Task: estimate the r2SCAN+rVV10 result for methoxo(methyl)bis(methylcyclopentadienyl)hafnium adsorbed on a full inhibitor layer of pyridine (bound by pyridine → C5H4N* + ½ H2; 4.7 per nm²) on Cu (111), bare (A = 1.48 nm² per cell) (remark: not checked against measurements).
Answer: molecular adsorption energy (negative if bound) -0.71 eV

Task: estimate the HSE06-D3(BJ)//r2SCAN+rVV10 result for bis(cyclopentadienyl)ruthenium adsorbed on a full inhibitor layer of acetic acid (bound by AcOH + OH* → C2H3O2* + H2O; 3.4 per nm²) on a-SiO2 (4.1 OH/nm²) (A = 1.45 nm² per cell) (remark: not checked against measurements; one patch of a glass that a learned potential made; the slab has a lower form).
Answer: molecular adsorption energy (negative if bound) -0.70 eV